First-principles data

Q: What does r2SCAN+rVV10 give for the etch step (*Ge)2(*SiF)GeF → the surface without it + GeF2(g) (GeF2 leaving, with its neighbour's F; once the site has reacted with 1 F2) on clean, dimer-reconstructed Si₀.₅Ge₀.₅(100) with buckled dimers in a p(2×2) cell (in-plane cell area of 1.22 nm²) (remark: its k-points omit Γ, so the gap may be too wide; one random arrangement of the alloy)?
A: The E_HOMO (slab, before reaction, vs. vacuum) is -5.73 eV and the E_LUMO − E_vac of the slab before reaction is -5.07 eV.

Q: What does r2SCAN+rVV10 give for the reaction O-TiBr3* + H2O → O-TiBr2(OH)* + HBr (co-reactant's ligand exchange; following O-H* + TiBr4 → O-TiBr3* + HBr; the grafted Ti is bonded to one O of the surface) on α-cristobalite SiO₂(101) surface with 4.9 single silanol groups/nm² (simulation cell of area 1.63 nm²)?
A: The pre-reaction HOMO level of the slab relative to E_vac is -7.87 eV, the vacuum-referenced LUMO level of the slab prior to the reaction is -4.33 eV and the Δμ_⊥ per cell (TS minus unreacted surface, positive toward vacuum) is -0.44 e Å.

Q: What does r2SCAN+rVV10 give for the reaction NH2* + aniline → NHPh* + NH3 (surface group's replacement) on β-phase Si₃N₄(0001) at coverages of 6.0 NH₂ nm⁻² and 6.0 NH nm⁻² (simulation cell of area 1.50 nm²)?
A: The pre-reaction HOMO level of the slab relative to E_vac is -4.24 eV, the vacuum-referenced LUMO level of the slab prior to the reaction is -0.54 eV, the E_HOMO (slab, vs. vacuum, after reaction, any gas product removed) is -4.53 eV and the slab LUMO energy relative to vacuum after the reaction step (any gaseous product removed) is -0.73 eV.

Q: What does r2SCAN+rVV10 give for the reaction Si(SiH3)4(g) + H* → Si(SiH3)3* + SiH4(g) (exchange with a surface group; the two bonds swap partners) at a surface Si atom on H-terminated Si(110) (simulation cell of area 1.25 nm²) (remark: its k-points omit Γ, so the gap may be too wide)?
A: The pre-reaction HOMO level of the slab relative to E_vac is -5.30 eV, the vacuum-referenced LUMO level of the slab prior to the reaction is -3.23 eV, the E_HOMO (slab, vs. vacuum, after reaction, any gas product removed) is -5.45 eV and the slab LUMO energy relative to vacuum after the reaction step (any gaseous product removed) is -3.40 eV.